First-principles data

Q: What does DFT-r2SCAN give for W5RhIr6 (No. 71)?
A: The W 5d partial density of states at the Fermi level per eV per W atom is 0.52, the Rh 4d partial density of states at the Fermi level per eV per Rh atom is 0.80 and the Ir 5d partial density of states at the Fermi level per eV per Ir atom is 0.35.

Task: estimate the DFT-r2SCAN result for Pd4Ge (No. 65).
Answer: Pd 4d partial density of states at the Fermi level per eV per Pd atom 0.29, Ge 4s partial density of states at the Fermi level per eV per Ge atom 0.10 and Ge 4p partial density of states at the Fermi level per eV per Ge atom 0.29

Q: What does DFT-r2SCAN give for Mg2In (No. 189)?
A: The In 5s partial density of states at the Fermi level per eV per In atom is 0.082 and the In 5p partial density of states at the Fermi level per eV per In atom is 0.43.

Task: estimate the DFT-r2SCAN result for Y3Co7Ni2 (R-3m).
Answer: Y 4d partial density of states at the Fermi level per eV per Y atom 0.42, Co 3d partial density of states at the Fermi level per eV per Co atom 0.94 and Ni 3d partial density of states at the Fermi level per eV per Ni atom 0.67

Q: What does DFT-r2SCAN give for ScMnIn5 (No. 123)?
A: The Sc 3d partial density of states at the Fermi level per eV per Sc atom is 0.60, the Mn 3d partial density of states at the Fermi level per eV per Mn atom is 0.62, the In 5s partial density of states at the Fermi level per eV per In atom is 0.063 and the In 5p partial density of states at the Fermi level per eV per In atom is 0.24.

Q: What does DFT-r2SCAN give for Ba5PtN (No. 15)?
A: The Ba 5d partial density of states at the Fermi level per eV per Ba atom is 0.50, the Pt 5d partial density of states at the Fermi level per eV per Pt atom is 0.026 and the N 2p partial density of states at the Fermi level per eV per N atom is 0.13.

Q: What does DFT-r2SCAN give for K3Pd2O4 (Cmcm)?
A: The Pd 4d partial density of states at the Fermi level per eV per Pd atom is 0.63 and the O 2p partial density of states at the Fermi level per eV per O atom is 0.37.

Task: estimate the DFT-r2SCAN result for CsCl-type lead sulfide.
Answer: Pb 6s partial density of states at the Fermi level per eV per Pb atom 0.036, Pb 6p partial density of states at the Fermi level per eV per Pb atom 0.071 and S 3p partial density of states at the Fermi level per eV per S atom 0.26

Task: estimate the DFT-r2SCAN result for BaInIrO6 (No. 149).
Answer: Ba 5d partial density of states at the Fermi level per eV per Ba atom 0.11, In 5s partial density of states at the Fermi level per eV per In atom 0.036, In 5p partial density of states at the Fermi level per eV per In atom 0.074, Ir 5d partial density of states at the Fermi level per eV per Ir atom 1.94 and O 2p partial density of states at the Fermi level per eV per O atom 0.55

Task: estimate the DFT-r2SCAN result for LaAu5 (No. 216).
Answer: La 5d partial density of states at the Fermi level per eV per La atom 1.06, La 4f partial density of states at the Fermi level per eV per La atom 0.11 and Au 5d partial density of states at the Fermi level per eV per Au atom 0.12

Task: estimate the r²SCAN+rVV10 result for Na2Sn3Te6 (No. 12).
Answer: Sn 5s partial density of states at the Fermi level per eV per Sn atom 0.38, Sn 5p partial density of states at the Fermi level per eV per Sn atom 0.038, Te 5s partial density of states at the Fermi level per eV per Te atom 0.006 and Te 5p partial density of states at the Fermi level per eV per Te atom 0.47

Q: What does r²SCAN+rVV10 give for AcPdScTe3 (P21/m)?
A: The Pd 4d partial density of states at the Fermi level per eV per Pd atom is 0.054, the Sc 3d partial density of states at the Fermi level per eV per Sc atom is 0.068, the Ac 6d partial density of states at the Fermi level per eV per Ac atom is 0.046, the Ac 5f partial density of states at the Fermi level per eV per Ac atom is 0.008, the Te 5s partial density of states at the Fermi level per eV per Te atom is 0.001 and the Te 5p partial density of states at the Fermi level per eV per Te atom is 0.025.

Task: estimate the DFT-r2SCAN result for Pd8Al2Se (No. 123).
Answer: Pd 4d partial density of states at the Fermi level per eV per Pd atom 0.21, Al 3p partial density of states at the Fermi level per eV per Al atom 0.084 and Se 4p partial density of states at the Fermi level per eV per Se atom 0.46

Q: What does DFT-r2SCAN give for Hf3AsN (No. 63)?
A: The Hf 5d partial density of states at the Fermi level per eV per Hf atom is 0.37, the As 4s partial density of states at the Fermi level per eV per As atom is 0.012, the As 4p partial density of states at the Fermi level per eV per As atom is 0.087 and the N 2p partial density of states at the Fermi level per eV per N atom is 0.059.

Q: What does DFT-r2SCAN give for Sr2Zn4InGa3 (P-4m2)?
A: The Sr 4d partial density of states at the Fermi level per eV per Sr atom is 0.45, the Zn 3d partial density of states at the Fermi level per eV per Zn atom is 0.014, the In 5s partial density of states at the Fermi level per eV per In atom is 0.062, the In 5p partial density of states at the Fermi level per eV per In atom is 0.38, the Ga 4s partial density of states at the Fermi level per eV per Ga atom is 0.040 and the Ga 4p partial density of states at the Fermi level per eV per Ga atom is 0.53.

Q: What does DFT-r2SCAN give for YNi3P2 (No. 12)?
A: The Y 4d partial density of states at the Fermi level per eV per Y atom is 0.40, the Ni 3d partial density of states at the Fermi level per eV per Ni atom is 0.61 and the P 3p partial density of states at the Fermi level per eV per P atom is 0.30.

Task: estimate the DFT-r2SCAN result for CaTi4Se8 (No. 166).
Answer: Ca 3d partial density of states at the Fermi level per eV per Ca atom 0.060, Ti 3d partial density of states at the Fermi level per eV per Ti atom 1.42 and Se 4p partial density of states at the Fermi level per eV per Se atom 0.098

Task: estimate the DFT-r2SCAN result for La8Co3 (No. 148).
Answer: La 5d partial density of states at the Fermi level per eV per La atom 0.85, La 4f partial density of states at the Fermi level per eV per La atom 0.086 and Co 3d partial density of states at the Fermi level per eV per Co atom 0.42

Task: estimate the DFT-r2SCAN result for NiCoS4 (No. 14).
Answer: Ni 3d partial density of states at the Fermi level per eV per Ni atom 0.058, Co 3d partial density of states at the Fermi level per eV per Co atom 0.42 and S 3p partial density of states at the Fermi level per eV per S atom 0.11

Task: estimate the DFT-r2SCAN result for LiAm2O3 (Immm).
Answer: Am 6d partial density of states at the Fermi level per eV per Am atom 0.070, Am 5f partial density of states at the Fermi level per eV per Am atom 1.71 and O 2p partial density of states at the Fermi level per eV per O atom 0.13

Task: estimate the DFT-r2SCAN result for Na3YbF7 (No. 8).
Answer: Yb 5d partial density of states at the Fermi level per eV per Yb atom 0.003, Yb 4f partial density of states at the Fermi level per eV per Yb atom 0.61 and F 2p partial density of states at the Fermi level per eV per F atom 0.21

Task: estimate the DFT-r2SCAN result for L10 MnPd (No. 123).
Answer: Mn 3d partial density of states at the Fermi level per eV per Mn atom 0.051 and Pd 4d partial density of states at the Fermi level per eV per Pd atom 0.028

Q: What does DFT-r2SCAN give for WNiPt2 (Pmmm)?
A: The W 5d partial density of states at the Fermi level per eV per W atom is 0.93, the Ni 3d partial density of states at the Fermi level per eV per Ni atom is 0.83 and the Pt 5d partial density of states at the Fermi level per eV per Pt atom is 0.36.

Task: estimate the DFT-r2SCAN result for Ba3Pt2Ag2Zn4 (P-3m1).
Answer: Ba 5d partial density of states at the Fermi level per eV per Ba atom 0.44, Pt 5d partial density of states at the Fermi level per eV per Pt atom 0.12, Ag 4d partial density of states at the Fermi level per eV per Ag atom 0.022 and Zn 3d partial density of states at the Fermi level per eV per Zn atom 0.004